DFT results

An O atom (bonded to 1 In, 1 Ga and 1 Zn; 2.81 Å from the defect) at an O vacancy (charge +2; the missing O was bonded to 1 Ga and 2 Zn; nearest metals Zn at 2.2 Å, Ga at 2.5 Å, Zn at 2.8 Å, Ga at 3.1 Å and Ga at 3.5 Å) in amorphous InGaZnO4 was studied in LAK on r2SCAN geometries (remark: such values missed their lab check; a learned potential made the glass), where its C_Q(¹⁷O) equals 2.48 MHz.